## threefold F in HfO2, 4 nm on 1 nm of SiO2 with a dipole of +0.2 V
VASP (HSE06 single points, Freysoldt) results
binding energy E_bind: 0.000 eV
threshold drift as log₁₀(ΔV_TH/1 mV): 0.0939
log₁₀ of the gate current density J_g in A/cm²: -4.31
decimal logarithm of the random telegraph signal noise in µV: 2.45